First-principles data

At the transition-state theory on optB88-vdW//r²SCAN+rVV10 (no better than guessing on published processes) level, the initial uptake of RuO4 after the inhibitor pivalic acid (100 Pa; a full layer wherever it stays) on clean TiN(100) vs. amorphous Si3N4 (4.3 NH2/nm², 4.3 NH/nm²) (precursor pressure of 10 Pa) (remark: r2SCAN+rVV10 missed its lab check on sticking probabilities; first steps on ideal surfaces, not a film's selectivity; one patch of a glass that a learned potential made; the slab has a lower form; this approach missed its lab check on selectivity; uptake on Si3N4 is rough; uptake on TiN(100) is rough) shows a decimal log of the ratio of uptake rates on TiN(100) and on Si3N4 at 250 °C of 2.3 and a decimal log of the ratio of uptake rates on TiN(100) and on Si3N4 at 350 °C of 2.0.